Computed values

[DFT (PBE)] ordered Si0.5Ge2.5N4 (I-4, #82), (001) plane strained biaxially by +1%: volume = 11 Å³/atom
[vdW-DF2] Pt3PdGeSi3 (Pm, #6), (100) plane strained biaxially by +1.5%: density of states within about 0.2 eV of the Fermi level = 0.331 states/eV per atom, mean in-plane stress, positive in tension = 2.019 GPa